Calculated properties

- FeCo2NiB4 (Pm, monoclinic), Ru dopant on a Fe site, 1/4 substitution: optB86b-vdW (remark: doubtful: it includes the strain energy of another functional's geometry) substitution energy 0.62 eV
- YBO2Se (Cmc21, orthorhombic): r²SCAN formation energy -2.74 eV/atom